With RPBE//rev-vdW-DF2, we obtain for Ti(NH2)Cl3(a) → TiCl3(a) + NH2(a), TiN(100), N/Ti termination an activation barrier relative to the adsorbed reactant of 1.66 eV.
With optB88-vdW//r²SCAN+rVV10, we obtain for a full inhibitor layer of 3-hexyne (bound by hexyne → C6H9* + ½ H2) on Ru(0001) (clean surface) (1.57 nm² cell, 3.2 molecules per nm²) (remark: r2SCAN+rVV10 missed its lab check on layers' densities and losses) a mean energy of reaction per molecule of -2.32 eV and a reaction energy for refilling the vacancy left by the most weakly bound molecule of -1.17 eV.